Calculated properties

## Ag1 Al1 (P4/mmm), (100) slab, 7.1 Å thin film
r²SCAN results
remark: doubtful
density of electronic states g(E) within roughly 0.2 eV on either side of the Fermi level: 0.337 states/eV per atom

## MgGa2 (I4/mmm), (110) surface, 10.7 Å film
GAM results
density of electronic states g(E) within roughly 0.2 eV on either side of the Fermi level: 0.405 states/eV per atom

## FeCr2S4 (C2/m), (010) surface, 7.8 Å film
PBEsol results
remark: doubtful
density of electronic states g(E) within roughly 0.2 eV on either side of the Fermi level: 0.592 states/eV per atom
spin polarization around the Fermi energy: -22.78 %
largest local magnetic moment (spin contribution): 1.491 μ_B

## Ni2Sn (P63/mmc), (10-10) surface, 11.0 Å film
SOGGA results
density of electronic states g(E) within roughly 0.2 eV on either side of the Fermi level: 0.733 states/eV per atom

## CoGe2, (100) film, about 7 Å thick
LDA results
density of electronic states g(E) within roughly 0.2 eV on either side of the Fermi level: 0.570 states/eV per atom

## Heusler ErAu₂In
PBEsol+SOC results
density of electronic states g(E) within roughly 0.2 eV on either side of the Fermi level: 1.980 states/eV per atom
largest local magnetic moment (spin contribution): 2.361 μ_B
maximum absolute local orbital moment: 3.386 μ_B

## Al1 Ca1 Cu2 (R3m), (112̄0) slab, 8.3 Å thin film
HSE12s results
density of electronic states g(E) within roughly 0.2 eV on either side of the Fermi level: 0.513 states/eV per atom

## Al2 Au1 Zr1, (001)-oriented slab, ca. 13 Å thick, in the ordered crystal's own setting
optB88-vdW results
density of electronic states g(E) within roughly 0.2 eV on either side of the Fermi level: 0.696 states/eV per atom

## Mo4 Ni1 Ta5 (P4/mmm)
BEEF-vdW results
density of electronic states g(E) within roughly 0.2 eV on either side of the Fermi level: 0.803 states/eV per atom

## ZrRh3Ge2 (P63/mmc), (10-10) surface, 7.3 Å film
PBEsol results
density of electronic states g(E) within roughly 0.2 eV on either side of the Fermi level: 0.678 states/eV per atom

## Ag1 Au2 Ca2 In3 Y1 (Amm2)
r²SCAN results
remark: doubtful
density of electronic states g(E) within roughly 0.2 eV on either side of the Fermi level: 0.510 states/eV per atom

## Pt5 Ta4 Zn1 (P4/mmm), (101) slab, 8.3 Å thin film
HSE06 results
density of electronic states g(E) within roughly 0.2 eV on either side of the Fermi level: 0.455 states/eV per atom